crystal  space group  functional  remark  result
tetragonal BaTe$_3$  P$\bar{4}$2$_1$m  HSE06+SOC  -  undoped Seebeck coefficient (a, 900 K) -226 μV/K; undoped Seebeck coefficient (c, 900 K) -396 μV/K
hexagonal SmCuPb  P6$_3$mc  r2SCAN+SOC  The undoped crystal's own electrons and holes change the coefficient by 10 μV/K or more up to 10²⁰ per cm³ at 300 K, up to 10²⁰ at 600 K and up to 10²¹ at 900 K, and the second set's often at heavier doping and lower temperature too. Those values, of which some even have their sign reversed, hang on the overlap, and on giving electrons and holes the same relaxation time. r2SCAN can close a real gap. In the DFT code and without spin-orbit coupling, HSE06 gives these bands no gap  undoped Seebeck coefficient (a, 300 K) -18 μV/K; undoped Seebeck coefficient (a, 600 K) -27 μV/K; undoped Seebeck coefficient (a, 900 K) -30 μV/K; undoped Seebeck coefficient (c, 300 K) -33 μV/K; undoped Seebeck coefficient (c, 600 K) -55 μV/K; undoped Seebeck coefficient (c, 900 K) -61 μV/K
Sr2SnBiP  P21/m  r2SCAN+SOC  The undoped crystal's own electrons and holes change the coefficient by 10 μV/K or more up to 10¹⁹ per cm³ at 600 K and up to 10²⁰ at 900 K, and the second set's often at heavier doping and lower temperature too. Those values, of which some even have their sign reversed, hang on the gap, and on giving electrons and holes the same relaxation time. r2SCAN usually makes a gap too narrow. HSE06 gives these bands a gap of 0.40 eV  undoped Seebeck coefficient (third, 300 K) -72 μV/K; undoped Seebeck coefficient (third, 600 K) -51 μV/K; undoped Seebeck coefficient (third, 900 K) -53 μV/K
orthorhombic In$_2$Te$_3$  Imm2  r2SCAN+SOC  The undoped crystal's own electrons and holes change the coefficient by 10 μV/K or more up to 10¹⁸ per cm³ at 600 K and up to 10¹⁹ at 900 K, and the second set's often at heavier doping and lower temperature too. Those values, of which some even have their sign reversed, hang on the gap, and on giving electrons and holes the same relaxation time. r2SCAN usually makes a gap too narrow. HSE06 gives these bands a gap of 0.86 eV  undoped Seebeck coefficient (300 K) -550 μV/K; undoped Seebeck coefficient (600 K) -295 μV/K; undoped Seebeck coefficient (900 K) -228 μV/K
tetragonal ordered Mg$_{0.6}$Hg$_{0.4}$Se  I$\bar{4}$m2  r2SCAN+SOC  The undoped crystal's own electrons and holes change the coefficient by 10 μV/K or more up to 10¹⁸ per cm³ at 900 K, and the second set's often at heavier doping and lower temperature too. Those values hang on the gap, and on giving electrons and holes the same relaxation time. r2SCAN usually makes a gap too narrow. HSE06 gives these bands a gap of 1.35 eV  undoped Seebeck coefficient (a, 600 K) -486 μV/K; undoped Seebeck coefficient (a, 900 K) -305 μV/K; undoped Seebeck coefficient (c, 600 K) -828 μV/K; undoped Seebeck coefficient (c, 900 K) -553 μV/K
tetragonal NdPt$_3$B  P4mm  r2SCAN+SOC  The undoped crystal's own electrons and holes change the coefficient by 10 μV/K or more up to 10²¹ per cm³ at 300 K, up to 10²¹ at 600 K and up to 10²¹ at 900 K, and the second set's often at heavier doping and lower temperature too. Those values, of which some even have their sign reversed, hang on the overlap, and on giving electrons and holes the same relaxation time. r2SCAN can close a real gap. In the DFT code and without spin-orbit coupling, HSE06 gives these bands no gap  undoped Seebeck coefficient (300 K) -2 μV/K; undoped Seebeck coefficient (600 K) -4 μV/K; undoped Seebeck coefficient (900 K) -4 μV/K
orthorhombic ordered Cd$_{0.5}$Zn$_{0.5}$Te$_{0.5}$Se$_{0.5}$  I2$_1$2$_1$2$_1$  r2SCAN+SOC  The undoped crystal's own electrons and holes change the coefficient by 10 μV/K or more up to 10¹⁸ per cm³ at 900 K, and the second set's often at heavier doping and lower temperature too. Those values hang on the gap, and on giving electrons and holes the same relaxation time. r2SCAN usually makes a gap too narrow. HSE06 gives these bands a gap of 1.41 eV  undoped Seebeck coefficient (600 K) -589 μV/K; undoped Seebeck coefficient (900 K) -391 μV/K
intermetallic SrZnBi2  I4/mmm  HSE06+SOC  -  undoped Seebeck coefficient (a, 300 K) -6 μV/K; undoped Seebeck coefficient (a, 600 K) -33 μV/K; undoped Seebeck coefficient (a, 900 K) -45 μV/K; undoped Seebeck coefficient (c, 300 K) -13 μV/K; undoped Seebeck coefficient (c, 600 K) -8 μV/K; undoped Seebeck coefficient (c, 900 K) 4 μV/K
Ba5TeS4  C2/m  r2SCAN+SOC  -  undoped Seebeck coefficient (best conducting, 900 K) -212 μV/K; undoped Seebeck coefficient (second, 900 K) -1083 μV/K; undoped Seebeck coefficient (third, 900 K) -1155 μV/K
wurtzite-stannite Cu$_2$HgGeS$_4$  -  r2SCAN+SOC  The undoped crystal's own electrons and holes change the coefficient by 10 μV/K or more up to 10¹⁹ per cm³ at 600 K and up to 10²⁰ at 900 K, and the second set's often at heavier doping and lower temperature too. Those values, of which some even have their sign reversed, hang on the gap, and on giving electrons and holes the same relaxation time. r2SCAN usually makes a gap too narrow. HSE06 gives these bands a gap of 1.18 eV  undoped Seebeck coefficient (c, 300 K) -534 μV/K; undoped Seebeck coefficient (c, 600 K) -262 μV/K; undoped Seebeck coefficient (c, 900 K) -178 μV/K
monoclinic TiS$_3$  P2$_1$/m  r2SCAN+SOC  The undoped crystal's own electrons and holes change the coefficient by 10 μV/K or more up to 10¹⁹ per cm³ at 600 K and up to 10¹⁹ at 900 K, and the second set's often at heavier doping and lower temperature too. Those values hang on the gap, and on giving electrons and holes the same relaxation time. r2SCAN usually makes a gap too narrow. HSE06 gives these bands a gap of 1.08 eV  undoped Seebeck coefficient (third, 300 K) -808 μV/K; undoped Seebeck coefficient (third, 600 K) -423 μV/K; undoped Seebeck coefficient (third, 900 K) -258 μV/K
tetragonal Mg$_2$Rh$_5$GeB$_2$  P4/mbm  r2SCAN+SOC  The undoped crystal's own electrons and holes change the coefficient by 10 μV/K or more up to 10²⁰ per cm³ at 300 K, up to 10²⁰ at 600 K and up to 10²¹ at 900 K, and the second set's often at heavier doping and lower temperature too. Those values hang on the overlap, and on giving electrons and holes the same relaxation time. r2SCAN can close a real gap  undoped Seebeck coefficient (a, 300 K) 18 μV/K; undoped Seebeck coefficient (a, 600 K) 14 μV/K; undoped Seebeck coefficient (a, 900 K) 10 μV/K; undoped Seebeck coefficient (c, 300 K) 26 μV/K; undoped Seebeck coefficient (c, 600 K) 39 μV/K; undoped Seebeck coefficient (c, 900 K) 47 μV/K